| formula | space group | case | method | ⟨ε⊥⟩ [%] |
|---|---|---|---|---|
| SnHfO4 | P-421m | +1.5% [110] uniaxial strain | r2SCAN meta-GGA | -0.214 |
| hexagonal-diamond Ge | P63/mmc | +3% [11-20] uniaxial strain | GGA-PBE | -0.500 |
| CoNiO4 | R-3m | -3% uniaxial strain along [11-20] | PBE+D3(BJ) | 0.836 |
| ordered W0.5Mo0.5SeTe | P3m1 | -1.6% [1-100] uniaxial strain | PBE+D3(BJ) | 0.286 |
| 4H-SiC | P63mc | +3% [0001] uniaxial strain | GGA-PBE | -0.222 |
| TaO2F | P4/mmm | -1.5% uniaxial strain along [110] | GGA-PBEsol | 0.526 |
| Al2ScN3 | P3m1 | +3% [1-100] uniaxial strain | GGA-PBEsol | -0.943 |
| NbMoSe2S2 | P3m1 | -0.5% uniaxial strain along [1-100] | PBE+D3(BJ) | 0.057 |
| C11b MoSi2 | - | +1.6% [110] uniaxial strain | GGA-PBE | -0.202 |
| Ag2InGaS4 | I-4 | -0.8% uniaxial strain along [001] | GGA-PBE | 0.323 |
| HfZrS2Se2 | P-3m1 | +1% uniaxial strain along [1-100] | PBE+D3(BJ) | -0.174 |
| InGa5As6 | P3m1 | -2% [0001] uniaxial strain | GGA-PBEsol | 0.338 |
| tetragonal SrZrO3 | I4/mcm | -1.6% [001] uniaxial strain | GGA-PBE | 0.456 |
| AuCuAl4 | I422 | +1% uniaxial strain along [001] | GGA-PBEsol | -0.230 |
| Ruddlesden-Popper Sr2MoO4 | - | -2.4% [110] uniaxial strain | GGA-PBEsol | 0.842 |
| ordered LiTa0.5Nb0.5O3 | R-3 | -2.4% [0001] uniaxial strain | GGA-PBEsol | 0.785 |
| NiAs-type TiS | - | -1% [0001] uniaxial strain | GGA-PBE | 0.346 |
| Sn2Al | I4/mmm | -1.5% [110] uniaxial strain | GGA-PBE | 1.121 |
| Ca2Sc2CAs2 | P-6m2 | +1.2% [0001] uniaxial strain | GGA-PBEsol | -0.392 |
| Ti3V2Ge3 | P63/mcm | -0.8% [0001] uniaxial strain | r2SCAN meta-GGA | 0.085 |
| GaAl3P3As | R3m | +1.2% uniaxial strain along [0001] | DFT-LDA | -0.243 |
| γ-InSe | R3m | -2% uniaxial strain along [0001] | PBE+D3(BJ) | 0.364 |
| Nb2MnCoSb2 | R3m | -3% [11-20] uniaxial strain | GGA-PBE | 0.985 |
| ordered In0.8Al0.2P | R3m | +1% [0001] uniaxial strain | GGA-PBEsol | -0.228 |
| wurtzite AlP | P63mc | +3% uniaxial strain along [11-20] | GGA-PBEsol | -0.815 |
| NaLiAsPN4 | I-4 | -1.5% uniaxial strain along [001] | GGA-PBEsol | 0.463 |
| rutile TiO2 | P42/mnm | +1.5% [001] uniaxial strain | GGA-PBEsol | -0.515 |
| GeBiSbTe4 | R-3m | +2% [1-100] uniaxial strain | rVV10 | -0.665 |
| ordered W0.8Mo0.2N | P-6m2 | +0.5% [0001] uniaxial strain | r2SCAN meta-GGA | -0.139 |
| ordered WS0.75Se1.25 | P3m1 | +0.75% [0001] uniaxial strain | r2SCAN+D3(BJ) | -0.027 |
| W2MoReS8 | P3m1 | -1.2% [11-20] uniaxial strain | PBE+D3(BJ) | 0.204 |
| In4AlGaAs4Sb2 | P3m1 | -2.4% [1-100] uniaxial strain | GGA-PBEsol | 0.699 |